DFT results

compound	space group	measured	method	remark	ΔH_f [eV per atom]
ordered TaW0.5Mo1.5	Amm2, orthorhombic	-	PBE	-	-0.08
Mg4ZrGeO8	I-4	-	r2SCAN	-	-2.78
θ-Al2O3	-	Al2O3 (phase not stated): formation enthalpy -1676 kJ/mol (298.15 K)	LDA	doubtful: it includes the strain energy of another functional's geometry	-3.34
GaAlO3	Cm, monoclinic	-	PBEsol	doubtful: it includes the strain energy of another functional's geometry	-2.44
ordered Al0.75In0.25N	Cm, monoclinic	-	WC	doubtful: it includes the strain energy of another functional's geometry	-1.03
HfWO4	Pc, monoclinic	-	r2SCAN	doubtful: it includes the strain energy of another functional's geometry	-2.78
Ga7AsP3Sb3	R3, rhombohedral	-	PBE	-	-0.26
SnSiGe2O8	Imm2, orthorhombic	-	TPSS	-	-1.91
AlZr2NbO8	I-4, tetragonal	-	r2SCAN	-	-3.44
Sn6Ge3Si5	Cm, monoclinic	-	PBE+D3(BJ)+SOC	doubtful: it includes the strain energy of another functional's geometry	0.12
K2Ag8Te3Se3	Pmm2, orthorhombic	-	MACE-MPA-0 (machine-learned potential)	-	-0.33
TaNb2Co8Al	Cm, monoclinic	-	MACE-MPA-0 (machine-learned potential)	-	-0.22